Calculated properties

compound  symmetry  case  functional  remark  specific surface energy [J/m^2]
monoclinic Ca4Ta3NbN8  P2/m  (10-1) face  r2SCAN meta-GGA  -  1.05
hexagonal Li2NiPt3  P-62m  (10-11) face  r2SCAN meta-GGA  -  1.60
tetragonal LiGa2Ge2  I-42d  (100) face  r2SCAN meta-GGA  -  0.71
rhombohedral TlHg3Cd3SnSb3Se12  R3  (10-11) face  r2SCAN+rVV10  -  0.43
tetragonal FeAl3  P42/mnm  (101) face, NM calculation  r2SCAN meta-GGA  may be polar  2.04
orthorhombic Ag2AuTaS4  Pmn21  (101) face  r2SCAN+rVV10  perhaps lowered by a distortion  0.37
cubic Ca6HfO8  Fm-3m  (210) face  r2SCAN meta-GGA  -  1.34
gamma-Ni2SiO4  -  (211) face  r2SCAN+U  -  2.04
hexagonal BeTe  P63mc  (11-20) face  r2SCAN meta-GGA  -  0.43
orthorhombic CsCuScTe3  Cmcm  (011) face  r2SCAN+rVV10  -  0.43
HfTiPt4Zn2  P4/mmm  (111) surface  r2SCAN meta-GGA  -  1.99
orthorhombic CsRbCdSnTe4  I222  (010) face  r2SCAN+rVV10  -  0.30